rhombohedral LiErSe2 in R-3m by r²SCAN => magnetic moment 0.8 μB/atom
tetragonal CaMnPb2 in I-4m2, +1% (001) biaxial strain by GGA-PBE => magnetic moment 0.0 μB/atom
PtPdNi2 in C2/m, +2% uniaxial strain along [100] by r²SCAN => magnetic moment 0.6 μB/atom
monoclinic MgCoV2O7 in C2 by PBE+U => magnetic moment 0.0 μB/atom
monoclinic Cr3CoO6 in Pc by PBE+U => magnetic moment 0.3 μB/atom
orthorhombic Fe2Pt3Ni3 in Cmmm, pressure: 20 GPa by r²SCAN => magnetic moment 1.3 μB/atom
orthorhombic Rb2KCo2O4 in Fdd2 by r²SCAN => magnetic moment 0.1 μB/atom
Li2Mn3SbO8 in C2/m by rSCAN => magnetic moment 0.3 μB/atom
FeNiO4, freestanding sheet by LDA => magnetic moment 0.3 μB/atom
Sc2Co12P7 in P-6 by GGA-PBE => magnetic moment 0.2 μB/atom
triclinic LiNiIrO4 in P1 by r²SCAN => magnetic moment 0.0 μB/atom
trigonal ordered VMoS0.5Se3.5 in P3m1, at the lattice parameters of Nb2Mo2SSe7 by GGA-PBE => magnetic moment 0.1 μB/atom
L10 PdFe, collinear AFM, moments changing sign from one (001) plane to the next by GGA-PBE => magnetic moment 0.0 μB/atom; vs lab value: PdFe (disordered fcc, Fm-3m): saturation moment per atom 1.5 μB (298 K, atomically disordered)
tetragonal Fe3CoPdNi in P4mm by GGA-PBE => magnetic moment 1.8 μB/atom
monoclinic LiFeO2 in C2/m by r²SCAN => magnetic moment 0.0 μB/atom
orthorhombic Cu2Al2HfSnO8 in Imm2 by LDA => magnetic moment 0.0 μB/atom
CrNbS4 in Cmmm, spins ferromagnetic by HSE06 => magnetic moment 0.5 μB/atom
tetragonal SrCaVO4 in I4mm, +4.5% [110]/[001] shear strain by GGA-PBE => magnetic moment 0.1 μB/atom
Ti3InO6 in R3 by GGA-PBE => magnetic moment 0.3 μB/atom
Fe2PtPd2Ni3 in Pmm2 by LDA => magnetic moment 1.1 μB/atom
tetragonal SmPd2Ga2 in I4/mmm by LDA (VWN) => magnetic moment 1.2 μB/atom
trigonal Fe2Co7Ni in P3m1, +4.5% (0001) biaxial strain by GGA-PBE => magnetic moment 1.7 μB/atom
MnFe4Pd5 in P2/m by r2SCAN+rVV10 => magnetic moment 1.8 μB/atom
hexagonal Co3Si in P63/mmc, ferromagnetic configuration by GGA-PBE => magnetic moment 0.0 μB/atom